Crystal	Space group	System	Method	Result
Cu4Al	P213	-	rev-vdW-DF2	shortest Al-Cu distance 2.372 Å; shortest Cu-Cu distance 2.526 Å
Al at the Σ11 STGB (boundary plane (113), tilt axis [1-10]) in fcc Cu	-	occupying Cu lattice sites, 3.14 solutes per nm²	r²SCAN	shortest Al-Cu distance 2.54 Å; Bader charge of the Al solute 1.61 e; expansion normal to the boundary, relative to the clean one 0.05 Å